Calculated properties

When SrGa2S2Se2 (Cccm) is calculated with r2SCAN (remark: without LO-TO splitting), the highest phonon wavenumber at q = 0 (without LO–TO splitting) is 378 cm^-1. We ran r2SCAN on W2MoSi2C5 (P3m1) (remark: without LO-TO splitting) and found that its highest phonon wavenumber at q = 0 (without LO–TO splitting) is 778 cm^-1.